Simulation summary

According to HSE06, V_C near the SiO2/4H-SiC(1-100) interface (0.2 Å into 4H-SiC from interface 1, site bonded to 1 O + 3 Si) (remark: one site in one model; the defect moves or rebonds away from this site; its rebonding leaves an atom further out short of a bond) has a total spin magnetization in charge state +1 of 1 μ_B, a shortest distance between neighboring atoms across the vacancy, O-Si, charge state +1 of 1.82 Å and a Hirshfeld spin population of the most spin-polarized atom, C, charge state +1 of 0.58 μ_B.

At the HSE06 level, an ordinary Si-Si bond with an additional nitrogen atom close to the interface between SiO2 and Si0.75Ge0.25(001) coherently strained to Si (d_int = 1.6 Å (in Si0.75Ge0.25, from interface #1)) (remark: one site in one model; its rebonding leaves an atom further out short of a bond) shows a total spin magnetization in charge state -1 of 0.00 μ_B, a shortest bond length of the N atom, to Si, charge state -1 of 1.729 Å and a Q(N) from IAO analysis, charge state -1 of -1.10 e.

At the HSE06+D3(BJ) level, interstitial O near the interface of amorphous HfO2 on monolayer MoS2 (5.5 Å into the amorphous HfO2 from interface 1, bonded to 1 Hf + 1 O at charge +1, bonded to 3 Hf at charge -2) (remark: one site in one model; the defect moves or rebonds away from this site; its depth differs with its charge) shows a total spin magnetization in charge state -1 of 1 μ_B, a shortest bond length of the O atom, to Hf, charge state -1 of 2.001 Å, a Q(O) from IAO analysis, charge state -1 of -0.75 e and a Hirshfeld spin population of the most spin-polarized atom, O, charge state -1 of 0.52 μ_B.

According to HSE06, interstitial-type In defect near the boundary of non-crystalline HfO2 on non-crystalline InGaZn4O7 (2.7 Å into the amorphous HfO2 from interface 1, bonded to 5 O at charge +3, bonded to 2 Hf + 3 O at charge +1) (remark: one site in one model) has a total spin magnetization in charge state +1 of 0.00 μ_B, a shortest bond length of the In atom, to O, charge state +1 of 2.134 Å and a Q(In) from IAO analysis, charge state +1 of 0.42 e.

According to HSE06, an O vacancy with added S near the interface of HfO2/SiO2 on Si0.75Ge0.25(001) strained to Si (a-SiO2 region, distance d = 0.1 Å from interface 1, SiO2 on the top Si0.75Ge0.25(001) face) (remark: one site in one model; the defect moves or rebonds away from this site) has a total spin magnetization in charge state +1 of 1 μ_B, a shortest bond length of the S atom, to Si, charge state +1 of 2.119 Å, a Q(S) from IAO analysis, charge state +1 of -0.42 e and a Hirshfeld spin population of the most spin-polarized atom, Si, charge state +1 of 0.55 μ_B.

At the HSE06 level, H interstitial near the interface of a-SiO2 and the (-201) face of β-phase Ga2O3 (5.2 Å into the β-Ga2O3 from interface 2, bonded to 1 O at charge +1, bonded to 2 Ga at charge -1) (remark: one site in one model; its depth differs with its charge) shows a total spin magnetization in charge state +1 of 0.00 μ_B, a shortest bond length of the H atom, to O, charge state +1 of 0.967 Å and a Q(H) from IAO analysis, charge state +1 of 0.38 e.

At the HSE06 level, P on Si's site with added H near the interface of Si2N2O on Si(001) (3.5 Å into the Si from interface 1) (remark: one site in one model) shows a total spin magnetization in charge state +1 of 1 μ_B and a Hirshfeld spin population of the most spin-polarized atom, Si, charge state +1 of 0.39 μ_B.

According to HSE06, O-deficient site (V_O) with 2 H added, close to the a-HfO2/a-SiO2 interface (1.2 Å into the a-HfO2 from interface 1) (remark: one site in one model; the passivant doesn't stay bonded at the defect) has a total spin magnetization in charge state +4 of 0.00 μ_B.

At the HSE06 level, a vacant Si site near the boundary between HfSiO4 and a Si(001) substrate (0.4 Å into the Si from interface 1, the upper (001) face of Si against HfSiO4, at a site bonded to 2 O + 2 Si) (remark: one site in one model) shows a total spin magnetization in charge state 0 of 0.00 μ_B and a shortest distance between neighboring atoms across the vacancy, O-Si, charge state 0 of 1.67 Å.

According to HSE06, a V_O–H complex near the SiO2/polar GaN interface (SiO2/GaN interface #2 (N-polar, (000-1)), 1.4 Å on the amorphous SiO2 side) (remark: one site in one model; the passivant doesn't stay bonded at the defect) has a total spin magnetization in charge state +1 of 0.00 μ_B, a shortest bond length of the H atom, to N, charge state +1 of 1.015 Å and a Q(H) from IAO analysis, charge state +1 of 0.30 e.

At the HSE06 level, interstitial Ga near the interface of amorphous SiO2 on amorphous InGaZnO4 (model 2) (0.5 Å into the amorphous InGaZnO4 from interface 2, bonded to 5 O at charge +3, bonded to 1 In + 3 O at charge +1) (remark: one site in one model; the defect moves or rebonds away from this site; its depth differs with its charge) shows a total spin magnetization in charge state +3 of 0.00 μ_B, a shortest bond length of the Ga atom, to O, charge state +3 of 1.879 Å and a Q(Ga) from IAO analysis, charge state +3 of 1.07 e.

According to HSE06, interstitial-type H defect near the boundary of non-crystalline La2O3 on non-crystalline SiO2 (d = 4.2 Å from interface 1 into a-SiO2, bonding: 1 O (q = +1), 1 Si (q = -1)) (remark: one site in one model) has a total spin magnetization in charge state 0 of 1 μ_B, a Q(H) from IAO analysis, charge state 0 of 0.01 e and a Hirshfeld spin population of the most spin-polarized atom, H, charge state 0 of 0.91 μ_B.

According to HSE06, an As dangling bond (backed by two Ga and one As) with added F near the interface of Al2O3 on As-terminated GaAs(001) (1.2 Å inside GaAs from interface 2, where its bottom As-terminated (001) surface meets Al2O3) (remark: one site in one model; the passivant doesn't stay bonded at the defect; the defect moves or rebonds away from this site) has a total spin magnetization in charge state 0 of 0.00 μ_B, a shortest bond length of the F atom, to Al, charge state 0 of 1.870 Å and a Q(F) from IAO analysis, charge state 0 of -0.54 e.

At the HSE06 level, substitutional Pt on the Se site in freestanding InSe monolayer (remark: such sites, shapes and spins missed their lab check) shows a μ_spin, net, at charge 0 of 0.0 μ_B, a distance from Pt to the nearest In atom, charge state q = 0 of 2.61 Å, a Bader charge of the Pt atom in charge state 0 of -0.70 e, a μ_spin, net, at charge -1 of 1 μ_B, a distance from Pt to the nearest In atom, charge state q = -1 of 2.57 Å and a Bader charge of the Pt atom in charge state -1 of -0.78 e.

At the HSE06 level, a Si dangling bond (backed by three Si, a centre of the Pb family) with Al in place of the Si near the interface of SiO2 layer on Si(001) (model no. 3) (0.9 Å deep in Si, measured from interface 1) (remark: one site in one model) shows a total spin magnetization in charge state 0 of 0.00 μ_B, a shortest bond length of the Al atom, to Si, charge state 0 of 2.362 Å and a Q(Al) from IAO analysis, charge state 0 of 0.21 e.

According to rev-vdW-DF2 on r2SCAN+rVV10 geometries, one CO molecule on free-standing graphene with a hexavacancy formed by removing one six-membered ring (dissociatively chemisorbed) (remark: one such state, which may not be the lowest; the spin state depends on the k-mesh) has a total spin magnetic moment of 1.99 μ_B, a size of the largest atomic magnetic moment antiparallel to the main moment, integrated over its PAW sphere of 0.46 μ_B and a largest per-atom magnetic moment, absolute size within its PAW sphere of 0.72 μ_B.